Simulation summary

compound & case & functional & remark & net Bader charge on the adsorbate [e] & work function change on adsorption [eV] & highest harmonic wavenumber of the adsorbate [cm-1] \\
\hline
H2O* on Mo(110) at an acac precoverage of 2.3 nm⁻² & 1.75 nm² cell, acac: acetylacetonate & rev-vdW-DF2 & the layer has a lower arrangement that the search missed & 0.01 & -0.12 & 3609 \\